With r2SCAN shifted to the HSE06 gap, we obtain for monoclinic ordered LiSn0.5Si0.5S2 [Cm] a 589 nm refractive index along an indicatrix axis inclined at 56° to a of 2.52, a 589 nm refractive index for polarization 16° off the c-axis of 2.62 and a b-axis refractive index at 589 nm of 2.87.
With r2SCAN, we obtain for BaSr3Au [Pm-3m] an elastic modulus c11 of 34.7 GPa, an elastic modulus c12 of 10.5 GPa and an elastic modulus c44 of 9.0 GPa.
Calculations on CsRbBr2 [P4/mmm] with r2SCAN + SOC yield a band gap Eg including spin-orbit coupling (r2SCAN) of 4.69 eV.
With r2SCAN, we obtain for hexagonal V3Ag2PoS6 [P-62m] an E(VB) − E(VB−1) in the spin channel of the valence-band maximum of 0.07 eV.
Calculations on tetragonal Zn3Cu4 [I4/mmm] with r2SCAN yield a 400–700 nm absorption cross section per volume of a sphere in water in the small-particle limit of 28 μm²/μm³ and a 700–1350 nm absorption cross section per volume of a sphere in water in the small-particle limit of 0.62 μm²/μm³.
Calculations on monoclinic ordered Ba0.125Sr0.875MoO3 [P2] with r2SCAN+U yield a net magnetization of 0.00 μ_B/atom.
Calculations on hexagonal InAu2La [P63/mmc] with r2SCAN yield a real dielectric function ε1(633 nm) of -4.3 and an optical dielectric constant (imaginary part, 633 nm) of 12.
With r2SCAN+rVV10, we obtain for SnAs3Te6 [P21/m] a PDOS(EF) of tin 5s orbitals per eV per atom of Sn of 0.38, a PDOS(EF) of tin 5p orbitals per eV per atom of Sn of 0.093, a PDOS(EF) of arsenic 4s orbitals per eV per atom of As of 0.042, a PDOS(EF) of arsenic 4p orbitals per eV per atom of As of 0.075, a PDOS(EF) of tellurium 5s orbitals per eV per atom of Te of 0.005 and a PDOS(EF) of tellurium 5p orbitals per eV per atom of Te of 0.32.
With r2SCAN+rVV10, we obtain for Rb6InP3S14 [C2/c] a m*_DOS (electrons) of 5.1 m_0, a conduction-band effective DOS at 300 K of 2.9e+20 cm⁻³, a CB1–CB2 separation of 0.00 eV, a mh* of 4.5 m_0, a DOS effective mass m*_DOS (holes) of 4.1 m_0 and an effective density of states at the valence band edge at 300 K of 2.1e+20 cm⁻³.
With r2SCAN, we obtain for monoclinic SnPd4Sb [C2/m] a minimum Pd–Sb interatomic distance of 2.66 Å and a minimum Pd–Sn interatomic distance of 2.71 Å.
With r2SCAN+U, we obtain for triclinic CrLiBO3 [P-1] an E(VB) − E(VB−1) in the spin channel of the valence-band maximum of 0.01 eV.
With r2SCAN+rVV10, we obtain for triclinic C20H16N2O [P-1] a minimum C–H interatomic distance of 1.08 Å, a minimum C–N interatomic distance of 1.30 Å, a minimum C–O interatomic distance of 1.36 Å and a shortest C–C bond length of 1.37 Å.
With r2SCAN, we obtain for Ba4Pt3Ga [Pmm2] a bare conduction-electron plasma energy Ep of 2.59 eV, a smallest principal value of unscreened ħω_p of 1.56 eV, an energy of the lowest-lying plasmon of 6.88 eV, a solar absorptance at zero transmittance of 54 %, a luminous transmittance of a 10 nm thick film of 35 % and a hyperbolic window width of 0.00 eV.
Calculations on monoclinic CaSb2F8 [C2/m] with r2SCAN+rVV10 yield a hole mass 4° off the bc-plane normal of 2.8 m_0, a b-axis hole effective mass of 3.4 m_0 and a mh* (4° from c) of 9.0 m_0.
With r2SCAN shifted to the HSE06 gap, we obtain for monoclinic Fe2AgS3 [P21/c] a long-wavelength limit of the optical refractive index n∞ of 2.80, an ε∞ of 7.87, a refractive index at 589 nm of 3.29, a zero-frequency electronic birefringence Δn(0) of 0.167, a birefringence (λ = 589 nm) of 0.253 and a direct absorption edge (α = 1 μm⁻¹) of 2.35 eV.
Calculations on cubic Cs2AgCmBr6 [Fm-3m] with r2SCAN+rVV10 yield a mean energy of filled Cm 5f states referenced to the top of the valence band of -2.34 eV, an occupation n_4p per Br atom of 5.5 and a centre of gravity of the occupied Br 4p states with respect to the top of the valence band of -2.09 eV.
Calculations on CeInTe2 [R-3m] with r2SCAN+rVV10 yield an occupation n_5d per Ce atom of 1.8, an occupation n_4f per Ce atom of 1.2, a centre of gravity of the occupied Ce 4f states with respect to the top of the valence band of -0.55 eV, an occupation n_5s per In atom of 1.9, a centre of gravity of the occupied In 5s states with respect to the top of the valence band of -3.74 eV and an occupation n_5p per In atom of 1.1.
With r2SCAN, we obtain for orthorhombic ordered Ba1.5Ca0.5Ge [Ibam] a K/μ of 1.69, a compressional wave velocity of 2.99 km/s, a vt of 1.72 km/s, a vm of 1.91 km/s, a Debye temperature of 169 K and a theoretical minimum κL of 0.32 W/m-K.
With r2SCAN+rVV10, we obtain for orthorhombic ScCuGeTe3 [Cmcm] an average volume of copper atoms by Bader partitioning of 14.0 Å^3, an average volume of scandium atoms by Bader partitioning of 11.7 Å^3, an average volume of germanium atoms by Bader partitioning of 22.6 Å^3 and an average volume of tellurium atoms by Bader partitioning of 36.0 Å^3.
Calculations on KNaNpO3 [P21/m] with r2SCAN yield a saturation magnetization of 0.35 T.
With r2SCAN, we obtain for BaSrIn2 [P4/mmm] a DOS at EF of 0.50 per eV per atom.
With r2SCAN, we obtain for SnNiZr half-Heusler a ΔHf of -0.75 eV per atom.
Calculations on LaIr2Al2 [I4/mmm] with r2SCAN yield a density of states at the Fermi level with spin-orbit coupling of 0.49 per eV per atom and a cohesion energy calculated with SO coupling of 5.65 eV per atom.
Calculations on hexagonal Zn2PtMg3Y3 [P-62m] with r2SCAN yield a DOS at EF of 1.06 per eV per atom.